Simulation summary

C16H10ZnN4O2 (space group P-1, #2) was studied in r2SCAN+D3(BJ), where its orientationally averaged effective hole mass (harmonic average) equals 2.291 m_0.